DFT-r2SCAN run on low-density amorphous structure of InGaZnO4 at 5.24 grams per cubic centimetre, O atom (bonded to 1 In, 1 Ga and 2 Zn; to 1 In, 1 Ga and 1 Zn without the defect; 3.91 Å from the defect) at an O vacancy holding one H (charge +1; as H on metal; the missing O was bonded to 1 In and 2 Zn; nearest metals In at 1.9 Å, Zn at 2.2 Å, Zn at 2.3 Å, Zn at 3.3 Å and In at 4.1 Å) (remark: not checked against measurements; a learned potential made the glass; includes a lasting rearrangement of the glass; without the cell's charged background, about 0.2 eV higher per unit of positive charge; with the core hole its sign may differ) finished: initial-state O 1s binding-energy shift (relative to its element's mean in the defect-free film) = -0.15 eV, initial-state O 1s binding-energy shift (relative to the same atom without the defect) = 0.09 eV